Computed values

According to r2SCAN meta-GGA, CaTiO3 in R3c has a net magnetic moment of 0.00 μB/atom.
At the r2SCAN meta-GGA level, a neutral Te vacancy in Mo3Te4 in R-3 (Te-rich) shows a formation energy of 2.26 eV.
At the r2SCAN meta-GGA level, a neutral S vacancy defect (VS) in Cu2 S4 Sc1 Y1 in Pm shows a change of the net moment by a vacancy of 0.00 μB.
At the r2SCAN meta-GGA level, Ag2 Hg2 Pd5 Y1 in Cmmm shows a formation energy of -0.41 eV/atom.
According to r²SCAN+U, Co1 Mg1 O2 in P4/m has a computed band gap of 3.03 eV.
According to DFT (PBEsol), Al26 B54 Lu1 in P6/mmm has a net magnetic moment of 0.00 μB/atom.
At the HSE06 hybrid DFT level, MoS3 (molybdenum(VI) sulfide) in Ama2 shows a computed band gap of 1.43 eV.
According to r2SCAN meta-GGA, the (001) surface of Ta5GaSi3 in Pnma has a surface energy of 2.14 J/m2.